Calculated properties

Formula; Symmetry; Functional; Enthalpy of formation [eV per atom]
Ge1 Te3 W1; P-1, no. 2; r2SCAN+rVV10; -0.1